Formula; Case; Theory; Remark; Energy of the transition state with respect to a lone neutral passivated site and a free HCl molecule [eV]
near-interface Si dangling bond (back bonds: 2 Si, 1 O) in Al2O3 on Si(001); 0.6 Å into the Si from interface 1, the upper (001) face of Si against Al2O3, total charge 0, reaction: among the atoms of Si-H + HCl, a step that breaks Si-H and O-H and forms Si-Cl, Al-O and H-H; r2SCAN; "one path at one site in one model; a more direct path may be much lower; not checked against measurements"; 1.11